Computed values

DFT (PBEsol) run on intermetallic Mn₂Fe₉Pt (P2/m, #10), copper-on-manganese substitution, site fraction 1/6 finished: density of states within about 0.4 eV of the Fermi level = 1.108 states/eV per atom, spin polarisation near the Fermi level = 14.04 %, net spin moment of the cell = 68.09 μB, largest spin moment on one atom = 2.469 μB
GAM run on intermetallic Ca₃Ag₂Ga (P4/mmm, #123), lanthanum-on-calcium substitution (next to 8 Ag), with 16.7% lanthanum finished: density of states within about 0.4 eV of the Fermi level = 1.138 states/eV per atom
TM run on WAs₂ (tungsten arsenide) (C2/m, #12), hafnium-on-tungsten substitution, site fraction 1/12 finished: density of states within about 0.4 eV of the Fermi level = 0.407 states/eV per atom
DFT (r2SCAN) run on intermetallic W₂IrRhNi₈ (P4̄m2, #115) finished: density of states within about 0.4 eV of the Fermi level = 0.996 states/eV per atom, energy of mixing from WRhNi4 and WIrNi4 in the F-43m structure = 0.495 meV/atom
SOGGA run on Nb3MoCo8 (P3m1) finished: density of states within about 0.4 eV of the Fermi level = 1.568 states/eV per atom, spin polarisation near the Fermi level = -12.42 %, largest spin moment on one atom = 1.180 μB
SCAN+rVV10 run on intermetallic TiCrAl₆ (P4/mmm, #123) finished: density of states within about 0.4 eV of the Fermi level = 0.360 states/eV per atom, spin polarisation near the Fermi level = -27.46 %, largest spin moment on one atom = 2.931 μB
optB88-vdW run on NbSnS₂Se₂ (P3̄m1, #164), iron-on-tin substitution, site fraction 1/4 finished: density of states within about 0.4 eV of the Fermi level = 0.485 states/eV per atom, largest spin moment on one atom = 1.385 μB
DFT (LDA) run on TiIrRhIn (I-4m2), Sc substituting for Ti, 1 in 8 finished: density of states within about 0.4 eV of the Fermi level = 0.344 states/eV per atom
DFT (r2SCAN) run on CdSn2Te3 (I4/mmm), Bi substituting for Sn, 1 in 10 finished: density of states within about 0.4 eV of the Fermi level = 0.180 states/eV per atom
hybrid DFT (HSE06) run on ordered Mg₀.₅Zn₀.₅La (Fm3̄m, #225), neutral magnesium on the lanthanum site, 32 atoms per supercell finished: density of states within about 0.4 eV of the Fermi level = 0.794 states/eV per atom
WC run on NbCo4Ni (F-43m) finished: density of states within about 0.4 eV of the Fermi level = 1.454 states/eV per atom, spin polarisation near the Fermi level = -57.56 %, largest spin moment on one atom = 1.125 μB
DFT (LDA) run on Ti₅C₃Si₂ (C2/m, #12) finished: density of states within about 0.4 eV of the Fermi level = 0.343 states/eV per atom
DFT (r2SCAN) run on intermetallic MgHfNi₄ (F4̄3m, #216), neutral hafnium vacancy, 24 atoms per supercell finished: density of states within about 0.4 eV of the Fermi level = 0.846 states/eV per atom
vdW-DF2 run on intermetallic CaAu₃Sn₃ (P2₁/m, #11) finished: density of states within about 0.4 eV of the Fermi level = 0.421 states/eV per atom
DFT (r2SCAN) run on TiNiSnS₃ (titanium nickel tin sulfide), bismuth-on-tin substitution in a sheet, site fraction 1/6 finished: density of states within about 0.4 eV of the Fermi level = 0.353 states/eV per atom
DFT (LDA) run on intermetallic IrNi (Pmmn, #59) finished: density of states within about 0.4 eV of the Fermi level = 1.459 states/eV per atom
SCAN+rVV10 run on Ta₃NbV₂C₆ (tantalum niobium vanadium carbide) (P4mm, #99), neutral carbon vacancy (next to 1 Nb and 5 Ta), 48 atoms per supercell finished: density of states within about 0.4 eV of the Fermi level = 0.435 states/eV per atom
vdW-DF-C09 run on Ti₃Si (titanium silicide) (Pm3̄n, #223) finished: density of states within about 0.4 eV of the Fermi level = 1.423 states/eV per atom
DFT (LDA) run on intermetallic Ta₅Mn (Cmmm, #65) finished: density of states within about 0.4 eV of the Fermi level = 1.007 states/eV per atom
DFT (r2SCAN) run on Ba4SrAu5 (P4/mmm), Cd substituting for Au (site 1 of 3), 10% Cd finished: density of states within about 0.4 eV of the Fermi level = 0.732 states/eV per atom
hybrid DFT (HSE06) run on γ-Ti₃O₅, platinum-on-titanium substitution (site 2 of 2), site fraction 1/12 finished: density of states within about 0.4 eV of the Fermi level = 0.267 states/eV per atom
DFT (PBEsol) run on GaAl₃N₂As₂ (P3m1, #156), phosphorus-on-arsenic substitution (next to 4 Al), site fraction 1/8 finished: density of states within about 0.4 eV of the Fermi level = 0.125 states/eV per atom
DFT (PBEsol) run on ScNb₂B₆ (scandium niobium boride) (P3̄1m, #162), neutral scandium vacancy, 54 atoms per supercell finished: density of states within about 0.4 eV of the Fermi level = 0.190 states/eV per atom
hybrid DFT (HSE06) run on ScTi₅N₆ (scandium titanium nitride) (C2/m, #12) finished: density of states within about 0.4 eV of the Fermi level = 0.310 states/eV per atom
r2SCAN-L run on intermetallic Hf₃TaRu₂ (P4/mmm, #123), tungsten-on-hafnium substitution (13-fold site), site fraction 1/12 finished: density of states within about 0.4 eV of the Fermi level = 0.605 states/eV per atom
HLE17 run on intermetallic Mn₂Fe₅Co (P3m1, #156) finished: density of states within about 0.4 eV of the Fermi level = 1.536 states/eV per atom
hybrid DFT (HSE06) run on HfZrSbAs (P3̄m1, #164), zinc-on-arsenic substitution (next to 6 Zr), site fraction 1/8 finished: density of states within about 0.4 eV of the Fermi level = 0.333 states/eV per atom
SCAN run on MgPt₅P (magnesium platinum phosphide) (P4/mmm, #123), lead-on-magnesium substitution, site fraction 1/4 finished: density of states within about 0.4 eV of the Fermi level = 0.307 states/eV per atom
DFT (PBEsol) run on intermetallic Co₂Ni₃Cu (P3̄m1, #164) finished: density of states within about 0.4 eV of the Fermi level = 1.221 states/eV per atom, spin polarisation near the Fermi level = -62.06 %, shear modulus (Hill average) = 101.3 GPa, Young's modulus (Hill average) = 264.0 GPa, elastic constant C11 = 396.2 GPa, elastic constant C12 = 161.6 GPa
HSEsol run on La3NiIn5 (P31m), Tl substituting for In (9-fold site), 1 in 15 finished: density of states within about 0.4 eV of the Fermi level = 0.368 states/eV per atom
WC run on intermetallic CaAuIn (Pnma, #62) finished: density of states within about 0.4 eV of the Fermi level = 0.453 states/eV per atom
HSE12s run on Hf₂Ge (hafnium germanide) (I4/mcm, #140), antimony-on-hafnium substitution, site fraction 1/16 finished: density of states within about 0.4 eV of the Fermi level = 0.319 states/eV per atom